CuAl₃ in P-3m1, #164 by GGA-PBE → mean density of states in a window of roughly ±0.2 eV centred on E_F 0.329 states/eV per atom
MoN(110) surface in I4/mmm, #139, 8.0 Å slab by GGA-PBE → mean density of states in a window of roughly ±0.2 eV centred on E_F 0.507 states/eV per atom